Calculated properties

Q: What does GGA-PBEsol give for a CuInP2S6-type monolayer of CuGaP2S6 in its polar form (the polar form is taken with its dipole pointing up, in an applied vertical field D/ε0, positive upward, atoms held fixed, steps are vacuum above minus below, without the applied field's own drop) (remark: not checked against measurements)?
A: The electrostatic potential step at -2 V/nm is -583.0 mV, the electrostatic potential step at -1 V/nm is -71.8 mV, the electrostatic potential step at -0.4 V/nm is 235.0 mV, the electrostatic potential step at 0 V/nm is 439.4 mV, the electrostatic potential step at 0.4 V/nm is 643.8 mV and the electrostatic potential step at 1 V/nm is 950.5 mV.